First-principles data

rhombohedral Sc2InAlN4 [R-3m, no. 166], under biaxial strain of +0.75% in the (0001) plane / PBEsol / volume 11 Å³ per atom
tetragonal ordered Sn0.125Ge0.25Si0.625 [P-42m, no. 111], ε_[001] = +1%, uniaxial / PBEsol / volume 22 Å³ per atom
triclinic AgAlGeSeS3 [P1, no. 1] / r2SCAN / volume 23 Å³ per atom
hexagonal Ag5Sn [P-62m, no. 189], under biaxial strain of -1% in the (0001) plane / HSE06 / volume 18 Å³ per atom
Ca2CdTe2S [Immm] / BEEF-vdW / volume 30 Å³ per atom
cubic ordered Ga0.75Al0.25Sb [P-43m, no. 215], at p = 8 GPa / PBEsol / volume 26 Å³ per atom
orthorhombic Sc4InAlN6 [Amm2, no. 38] / HSE06 / volume 11 Å³ per atom
hexagonal TiTa2AlC2 [P63/mmc, no. 194] / r2SCAN / volume 13 Å³ per atom